{"formula": "CoPt", "sg": "Cmcm", "xc": "r2SCAN", "R(450 nm) [%]": 66, "R(550 nm) [%]": 64, "R(633 nm) [%]": 68, "R(650 nm) [%]": 67}
{"formula": "Ag6AuBi", "sg": "P4/mmm", "xc": "r2SCAN", "R(450 nm) [%]": 60, "R(550 nm) [%]": 70, "R(633 nm) [%]": 76, "R(650 nm) [%]": 77}
{"formula": "ZrBi2", "sg": "C2/m", "xc": "r2SCAN+rVV10", "R(450 nm) [%]": 52, "R(550 nm) [%]": 50, "R(633 nm) [%]": 49, "R(650 nm) [%]": 50}
{"formula": "TiAl3-type TaGa3", "xc": "r2SCAN", "R(450 nm) [%]": 58, "R(550 nm) [%]": 52, "R(633 nm) [%]": 52, "R(650 nm) [%]": 53}
{"formula": "CeEuN2", "sg": "R-3m", "xc": "r2SCAN", "R(450 nm) [%]": 27, "R(550 nm) [%]": 31, "R(633 nm) [%]": 31, "R(650 nm) [%]": 30}
{"formula": "Sm3Tl5", "sg": "Cmcm", "xc": "r2SCAN", "R(450 nm) [%]": 55, "R(550 nm) [%]": 56, "R(633 nm) [%]": 58, "R(650 nm) [%]": 59}
{"formula": "BaMg9Au2", "sg": "I41/amd", "xc": "r2SCAN", "R(450 nm) [%]": 70, "R(550 nm) [%]": 69, "R(633 nm) [%]": 72, "R(650 nm) [%]": 73}
{"formula": "Co3Cu", "sg": "R-3m", "xc": "r2SCAN", "R(450 nm) [%]": 58, "R(550 nm) [%]": 63, "R(633 nm) [%]": 65, "R(650 nm) [%]": 66}
{"formula": "La2PtGa10", "sg": "I4/mmm", "xc": "r2SCAN", "R(450 nm) [%]": 60, "R(550 nm) [%]": 60, "R(633 nm) [%]": 62, "R(650 nm) [%]": 63}
{"formula": "CaScHfIr2", "sg": "I-4m2", "xc": "r2SCAN", "R(450 nm) [%]": 44, "R(550 nm) [%]": 48, "R(633 nm) [%]": 47, "R(650 nm) [%]": 47}
{"formula": "Sr2Zn3InGe4", "sg": "P-4m2", "xc": "r2SCAN", "R(450 nm) [%]": 55, "R(550 nm) [%]": 54, "R(633 nm) [%]": 53, "R(650 nm) [%]": 53}
{"formula": "Ta2NiRh", "sg": "P4mm", "xc": "r2SCAN", "R(450 nm) [%]": 60, "R(550 nm) [%]": 53, "R(633 nm) [%]": 56, "R(650 nm) [%]": 56}